At the PET-MAD-S 1.6 (machine-learned potential) level, Hf3Zr4N7 [Immm, No. 71] shows a minimum optical phonon frequency ω_min at the Γ point (imaginary modes negative) of 75.15 cm⁻¹.
According to HSE06+D3(BJ)-ATM, LaSc2RuO6 [R3, No. 146] (under +6.75% shear between [0001] and [1-100]) has a net magnetization of 0.10 μB per atom.
At the PBE level, CaMnN2 [P63/mmc, No. 194] (biaxially strained by +1% in the (11-20) plane) shows an a-axis length of 3.101 Å, a cell parameter along the c axis of 10.73 Å, a theoretical density of 4.608 g cm⁻³, a nearest-neighbor distance averaged over all atoms of 2.151 Å, a shortest bond length from Mn to its first coordination sphere of 2.062 Å and a distance from Mn to its farthest first-shell neighbor of 2.082 Å.
At the PBE level, Ir2NiSi6 [P-3m1, No. 164] shows an average DOS within approximately ±0.2 eV of the Fermi level of 0.249 states/eV per atom.
At the r2SCAN+D3(BJ) level, ordered In0.5Ga0.5Se0.75Te0.25 [P3m1, No. 156] shows a reciprocal of the direction-averaged inverse hole effective mass of 0.223 mₑ.
According to vdW-DF2, β-quartz silica (under uniaxial strain of +0.5% in the [0001] direction) has a minimum optical phonon frequency ω_min at the Γ point (imaginary modes negative) of -63.23 cm⁻¹.
According to PBEsol, Pr2O3 (praseodymium(III) oxide) [P-3m1, No. 164] (under uniaxial strain of -0.5% in the [0001] direction) has a net magnetization of 0.80 μB per atom.
At the PBE level, SiGe [Pmma] shows a volume per atom of 22.1 Å^3/atom.
According to PBE+SOC, a nanosheet of TiTe2 (titanium ditelluride) has an average DOS within approximately ±0.2 eV of the Fermi level of 0.503 states/eV per atom.
At the PET-MAD-S 1.6 (machine-learned potential) level, HfWTi2Si4 [Pm, No. 6] shows a ΔH_f of -0.61 eV atom⁻¹.
At the PBE level, ordered PtGe0.5Si0.5 [P21/m, No. 11] shows a ΔH_f of -0.56 eV atom⁻¹.
According to PBEsol, Cd2AsCl [P3m1] has a ΔH_f of -0.33 eV atom⁻¹.
At the PET-OMAD-S (machine-learned potential) level, AuAg2 [P-3m1, No. 164] shows a volume per atom of 16.7 Å^3/atom.
According to rVV10, HfGeTi2O8 [Pmm2] (-3% biaxial strain in the (001) plane) has a reciprocal of the direction-averaged inverse hole effective mass of 2.422 mₑ, a strain energy of 22.99 meV/atom and an avg. in-plane stress (+ = tension) of -10.49 GPa.
According to PBE, a nanosheet of TiSTe has a work function of 5.07 eV.
At the r2SCAN level, ZrHf2SiO8 [Pm, No. 6] shows a volume per atom of 11.4 Å^3/atom.
At the PBE+U level, Co11CuO16 [P2/m, No. 10] shows a maximum spin magnetic moment on a single atom of 2.680 Bohr magnetons.
At the PBE level, Pb2TiSnO6 [Pmm2] (+0.75% biaxial strain in the (100) plane) shows a conduction-band effective mass of 0.59 mₑ.
At the rev-vdW-DF2 level, Sn4S2SeTe [Pm] (-1% biaxial strain in the (001) plane) shows a distance from Se to its farthest first-shell neighbor of 2.840 Å and an ε_⊥ (normal to the (001) plane) of 0.432 %.
According to PBEsol, YAlGe [I41md, No. 109] has a calculated electronic band gap of 0.00 eV.
At the PBE level, 4H-silicon carbide [P63mc, No. 186] (under uniaxial strain of +2% in the [0001] direction) shows a total (electronic + ionic) dielectric constant of 10.7. When unstrained SiC (4H, P63mc) is measured, the static permittivity is 10.2.
According to rev-vdW-DF2, N2OCl [R-3m, No. 166] has a calculated electronic band gap of 0.00 eV.
At the PBEsol level, ordered Hg0.25Mg0.75S0.5Se0.5 [P3m1, No. 156] shows a volume per atom of 25.0 Å^3/atom.
At the MACE-MPA-0 (machine-learned potential) level, CoNi2Si6 [Immm, No. 71] (biaxially strained by -2.4% in the (001) plane) shows a strain energy of 15.08 meV/atom and an avg. in-plane stress (+ = tension) of -7.968 GPa.